DFT results

r²SCAN molecular dynamics run on boron nitride (BN), B primary knock-on atom (PKA), hexagonal BN structure, atom with 3 N neighbours, 192 atoms at 0 K, lattice from r2SCAN+rVV10, recoil direction [1 -0.49 -0.51 -0.02] (31° from a bond), passing 0.1 Å from the B atom 2.5 Å along the path finished: peak displacement of the struck atom (11.9 eV recoil) = 0.92 angstrom, peak displacement of the struck atom (17.2 eV recoil) = 1.49 angstrom, peak displacement of the struck atom (20.6 eV recoil) = 1.64 angstrom, peak displacement of the struck atom (24.8 eV recoil) = 1.74 angstrom, peak displacement of the struck atom (29.7 eV recoil) = 1.82 angstrom, peak displacement of the struck atom (35.7 eV recoil) = 1.90 angstrom
r²SCAN molecular dynamics run on As2GaIn, As primary knock-on atom (PKA), zinc blende with CuAu ordering, recoil atom bonded to 2 Ga and 2 In, 144-atom cell, T = 0 K, recoil along [-1 0.25 0.08], 41° away from the closest nearest-neighbour bond direction, passing 1.6 Å from the Ga atom 1.9 Å ahead finished: peak displacement of the struck atom (17.2 eV recoil) = 4.66 angstrom
r²SCAN molecular dynamics run on cubic magnesium oxide (MgO) (Fm-3m), O primary knock-on atom (PKA), struck atom bonded to 6 Mg, 184 atoms per cell, 0 K, momentum transfer along [0.63 1 -0.58], 40° off the direction to a bonded atom, Mg lying 3.5 Å downrange at a lateral offset of 0.9 Å finished: peak displacement of the struck atom (88.7 eV recoil) = 7.28 angstrom